First-principles data

Within r2SCAN+rVV10, SnGeTe2 in Pm is found to have an elastic shear modulus of 23 GPa and a modulus of elasticity of 57 GPa.
Within r²SCAN, V8AlN9 in R-3m is found to have an elastic shear modulus of 274.2 GPa and a modulus of elasticity of 651 GPa.
Within r²SCAN, Co5La6GeC5 in Pmmm is found to have an elastic shear modulus of 39 GPa and a modulus of elasticity of 103 GPa.
Co2PtB in Cmcm was studied in r²SCAN, where its elastic shear modulus equals 68 GPa and its modulus of elasticity equals 186 GPa.
Rh3GaFeCu3O9 in P3m1 was studied in r2SCAN+U, where its elastic shear modulus equals 51 GPa and its modulus of elasticity equals 139 GPa.
Within r²SCAN, Al4PtPd in P4/mmm is found to have an elastic shear modulus of 41 GPa and a modulus of elasticity of 112 GPa.
OsRuFe2Na4O12 in P-1 was studied in r2SCAN+U, where its elastic shear modulus equals 73 GPa and its modulus of elasticity equals 183 GPa.
Ca2CuZnGeAs in P-6m2 was studied in r²SCAN, where its elastic shear modulus equals 47 GPa and its modulus of elasticity equals 114 GPa.
Cu23BeAl8 in Fm-3m was studied in r²SCAN, where its elastic shear modulus equals 37.1 GPa and its modulus of elasticity equals 103 GPa.
Within r²SCAN, RuInO4 in P21/c is found to have an elastic shear modulus of 82 GPa and a modulus of elasticity of 218 GPa.
LiSrCuGeSe4 in I-4 was studied in r2SCAN+rVV10, where its elastic shear modulus equals 21 GPa and its modulus of elasticity equals 54 GPa.
Within r²SCAN, BiTiZr2 in I4/mcm is found to have an elastic shear modulus of 49 GPa and a modulus of elasticity of 125 GPa.
Within r²SCAN, Cu4Ti3O8 in P2/m is found to have an elastic shear modulus of 40 GPa and a modulus of elasticity of 109 GPa.
Al2GeTe in I-42d was studied in r2SCAN+rVV10, where its elastic shear modulus equals 33 GPa and its modulus of elasticity equals 82 GPa.
Within r²SCAN, TiZr3B8 in P6/mmm is found to have an elastic shear modulus of 243 GPa and a modulus of elasticity of 548 GPa.
Within r2SCAN+U, HgNi3O4 in Pmmm is found to have an elastic shear modulus of 61 GPa and a modulus of elasticity of 165 GPa.
Within r²SCAN, Al2GaFe3 in Pmmm is found to have an elastic shear modulus of 83 GPa and a modulus of elasticity of 208 GPa.
Within r²SCAN, LiLa2Cr3O6(CO3)2 in P-1 is found to have an elastic shear modulus of 36 GPa and a modulus of elasticity of 93 GPa.
Within r²SCAN, ScMnNi4 in F-43m is found to have an elastic shear modulus of 77 GPa and a modulus of elasticity of 199 GPa.
MnVO3 in Pnma was studied in r2SCAN+U, where its elastic shear modulus equals 41 GPa and its modulus of elasticity equals 109 GPa.
Te3SeO12 in R-3 was studied in r2SCAN+rVV10, where its elastic shear modulus equals 125 GPa and its modulus of elasticity equals 282 GPa.
TiPaN3 in Pnma was studied in r²SCAN, where its elastic shear modulus equals 130.2 GPa and its modulus of elasticity equals 332 GPa.
Within r²SCAN, Ni3V2O6 in C2/m is found to have an elastic shear modulus of 90 GPa and a modulus of elasticity of 231 GPa.
PdIrMn2 in I4/mmm was studied in r²SCAN, where its elastic shear modulus equals 85 GPa and its modulus of elasticity equals 219 GPa.
W4Si in I4/m was studied in r²SCAN, where its elastic shear modulus equals 117 GPa and its modulus of elasticity equals 310 GPa.
Within r2SCAN+U, Sr4Ni2O7 in P21/c is found to have an elastic shear modulus of 61 GPa and a modulus of elasticity of 154 GPa.
Within r²SCAN, PbGa8As6Te in F-43m is found to have an elastic shear modulus of 36 GPa and a modulus of elasticity of 90 GPa.
Within r2SCAN+rVV10, LiCl in F-43m is found to have an elastic shear modulus of 9 GPa and a modulus of elasticity of 24 GPa. Experimentally, LiCl (Fm-3m) has a shear modulus of 19.3 GPa. Experimentally, LiCl (NaCl structure, Fm-3m) has a Young's modulus of 47.97 GPa (polycrystal, 298 K, Voigt-Reuss-Hill average of single-crystal constants, from single-crystal elastic constants).
Fe10CoMg4O20 in C2/c was studied in r2SCAN+U, where its elastic shear modulus equals 80 GPa and its modulus of elasticity equals 210 GPa.
Within r2SCAN+rVV10, Hg6SiPo4S4 in F-43m is found to have an elastic shear modulus of 10 GPa and a modulus of elasticity of 28 GPa.
FeCdMg2Sb8O24 in Pmmm was studied in r2SCAN+U, where its elastic shear modulus equals 96 GPa and its modulus of elasticity equals 247 GPa.
SnCdSb2 in I-42d was studied in r2SCAN+rVV10, where its elastic shear modulus equals 20 GPa and its modulus of elasticity equals 52 GPa.